Computed values

Within rVV10, Pb2SeCTe5 in P3m1 (in the unit cell of Ge2SeCTe5) (remark: doubtful: the result may have an error that comes from the set-up or the analysis) is found to have a mean distance between the Pb site and its first-shell neighbors of 3.125 Å. Within PBE, intermetallic Ni2CuPb in P3m1 (remark: doubtful: the result may have an error that comes from the set-up or the analysis) is found to have a mean distance between the Pb site and its first-shell neighbors of 2.789 Å. Pb3Ti3S2O2 in C2 was studied in PBE, where its mean distance between the Pb site and its first-shell neighbors equals 3.079 Å. Pb5Sn3Se7Te in Pm was studied in rev-vdW-DF2, where its mean distance between the Pb site and its first-shell neighbors equals 3.069 Å. Pb2SiC in Cm was studied in r2SCAN, where its mean distance between the Pb site and its first-shell neighbors equals 2.771 Å.